hybrid DFT (HSE06) run on Mg6Ir2Rh intermetallic (P-3m1), (0001) surface, 8.4 Å film finished: density of states within about 0.2 eV of the Fermi energy = 0.326 states/eV per atom